With DFT (PBE), we obtain for SnB2O3F2 (space group P31m) a magnetic moment of 0.00 μB per atom.

With DFT (PBEsol), we obtain for HoVO4 (space group I41/a) (remark: 4f moments left out) a magnetic moment of 0.00 μB per atom.

With DFT (r2SCAN), we obtain for NaLi2Ge (space group Fm-3m) a magnetic moment of 0.00 μB per atom.

With DFT (r2SCAN), we obtain for titanium(IV) oxide(B) (space group C2/m) a magnetic moment of 0.00 μB per atom.

With r2SCAN+rVV10, we obtain for BaMg2In2 (space group I4/mmm) a magnetic moment of 0.00 μB per atom.

Calculations on sodium potassium niobate (KNaNb2O6) (space group Imm2) with DFT (r2SCAN) yield a magnetic moment of 0.00 μB per atom.

With DFT (PBEsol), we obtain for Ba2Pd4Sb2S (space group P-3m1) a magnetic moment of 0.00 μB per atom.

With DFT (r2SCAN), we obtain for RbBaAlF6 (space group F-43m) a magnetic moment of 0.00 μB per atom.

Calculations on NaAlS2 (space group Cc) with r2SCAN+rVV10 yield a magnetic moment of 0.00 μB per atom.

Calculations on Zn5Sb2Br4 (space group I-4) with r2SCAN+rVV10 yield a magnetic moment of 0.00 μB per atom.

Calculations on LiPbCl3 (space group R3c) with r2SCAN+rVV10 yield a magnetic moment of 0.00 μB per atom.

With DFT (r2SCAN), we obtain for YPdGe2 (space group Immm) a magnetic moment of 0.00 μB per atom.